DFT results

* GdAuCu4 (F-43m): DFT-PBEsol (remark: doubtful) density of states within about 0.2 eV of the Fermi level 0.554 states/eV per atom
* tetragonal Zn3TiZr2 (P4/mmm, no. 123): SevenNet-l3i5 (machine-learned potential) (remark: doubtful: it relaxed to a cell whose proportions differ from the given one's by over 8%) volume 17.7 Å³ per atom
* Mg2Cr2O7 (C2/m), spins parallel: BLYP+U largest spin moment on one atom 1.409 μB
* trigonal AlAgCo (P3m1, no. 156): DFT-PBEsol net moment 0.52 μB per atom
* orthorhombic YCa3NP2 (Immm, no. 71), under uniaxial strain of +1.5% in the [001] direction, other dimensions fixed: DFT-PBEsol hole mass (harmonic mean over directions) 0.259 m_e, energy relative to the unstrained cell 2.019 meV/atom, uniaxial stress, positive in tension 2.055 GPa
* monoclinic Cd2HgSSe2 (Cm, no. 8): DD-RSH-CAM calculated smallest direct gap 1.313 eV
* orthorhombic Cu6Co (Fmmm, no. 69): MACE-MPA-0 (machine-learned potential) energy of formation 0.08 eV per atom
* tetragonal InCo2MnN (P4/mmm, no. 123), +0.8% uniaxial strain parallel to [001]: hybrid DFT (HSE06) net moment 1.17 μB per atom
* hexagonal Zn5Sm (P6/mmm, no. 191): DFT (r2SCAN) energy of formation -0.29 eV per atom
* tetragonal InNi2ScN (P4/mmm, no. 123): PET-OMat-S (machine-learned potential) lowest optical phonon at the zone centre (negative if imaginary) 67.42 cm⁻¹
* trigonal NiPtCoSi6 (P3m1, no. 156): MACE-MPA-0 (machine-learned potential) elastic constant C44 35.73 GPa, Poisson's ratio (Hill average) 0.390, longitudinal speed of sound in a polycrystal 5.851 km/s, transverse speed of sound in a polycrystal 2.486 km/s, elastic Debye temperature 345.2 K
* tetragonal Sc2Pr2SrO7 (I4/mmm, no. 139): DFT-PBEsol calculated band gap 0.00 eV
* orthorhombic Co4Mn3Ge (Cmmm, no. 65): PET-OMat-S (machine-learned potential) volume 11.7 Å³ per atom
* trigonal CuYS2 (P3m1, no. 156): DFT-PBEsol calculated smallest direct gap 1.867 eV
* trigonal Sn2BaTe3 (P-3m1, no. 164): hybrid DFT (HSE06) lattice constant a 4.647 Å, lattice constant c 23.05 Å, density 5.837 g/cm³, mean distance to the nearest neighbour 3.264 Å, shortest distance from Te to its first shell of neighbours 3.220 Å, longest distance from Te to its first shell of neighbours 3.458 Å
* cubic Mg7Pt3 (Im-3m, no. 229): MACE-MPA-0 (machine-learned potential) shear modulus (Hill average) 21.72 GPa, Young's modulus (Hill average) 58.68 GPa, elastic constant C11 94.30 GPa, elastic constant C12 51.08 GPa, elastic constant C44 21.80 GPa, Poisson's ratio (Hill average) 0.351
* MoTaSnS6 (Cm): DFT (LDA) (remark: doubtful: it includes the strain energy of another functional's geometry) energy of formation -0.82 eV per atom
* triclinic AlKSeS (P1, no. 1): hybrid DFT (HSE06) density 2.508 g/cm³, mean distance to the nearest neighbour 2.538 Å, lattice constant a 7.632 Å, lattice constant b 7.707 Å, lattice constant c 8.175 Å
* tetragonal In8CoSc2 (P4/mmm, no. 123): DFT-PBEsol elastic constant C33 124.3 GPa, elastic constant C44 27.17 GPa, Poisson's ratio (Hill average) 0.308, longitudinal speed of sound in a polycrystal 3.923 km/s, transverse speed of sound in a polycrystal 2.068 km/s, elastic Debye temperature 249.3 K
* cubic AgAu7 (Fm-3m, no. 225): DFT-PBEsol density of states within about 0.2 eV of the Fermi level 0.309 states/eV per atom
* orthorhombic In2SnGeGa2Te6 (Amm2, no. 38): DFT (LDA) density of states within about 0.4 eV of the Fermi level 0.427 states/eV per atom
* trigonal Al4Ga2Sb5P (P3m1, no. 156): GW (G₀W₀@HSE06) calculated band gap 0.90 eV
* tetragonal BaSrCa4P2Bi2 (I4mm, no. 107): PBEsol+D3(BJ) volume 33.4 Å³ per atom
* WTa2Co (R-3m): DFT (r2SCAN) density of states within about 0.2 eV of the Fermi level 1.015 states/eV per atom, mean Fermi velocity 3.109 10⁵ m/s
* monoclinic GaScN2 (Cm, no. 8): DFT (LDA) (remark: doubtful: it includes the strain energy of another functional's geometry) energy of formation -1.33 eV per atom
* TiZr2S5Se (Cm): rev-vdW-DF2 median energy of the optical transitions 2.361 eV
* Y4CSn2 (I4/mmm): DFT (r2SCAN) volume 26.1 Å³ per atom
* monoclinic Pd7Cr3 (C2/m, no. 12), NSP calculation: DFT (r2SCAN) volume 13.9 Å³ per atom
* rhombohedral CdNiF6 (R-3, no. 148), +2% uniaxial strain parallel to [0001]: hybrid DFT (HSE06) volume 13.0 Å³ per atom
* trigonal Sn2CaTe3 (P-3m1, no. 164), -1% isotropic strain within the (0001) plane: DFT-PBEsol calculated smallest direct gap 0.486 eV
* Pd6Te5S (R32): PBEsol+SOC density of states within about 0.4 eV of the Fermi level 0.532 states/eV per atom
* rhombohedral Al5N2P2Sb (R3m, no. 160): hybrid DFT (HSE06) calculated band gap 0.00 eV